{"compound": "Mo2S3Se", "system": "sheet, +0.5% biaxial strain in its plane", "method": "PET-OMat-S (machine-learned potential)", "strain-induced change in total energy [meV/atom]": 0.691, "average in-plane stress (tensile positive) [N/m]": 0.737}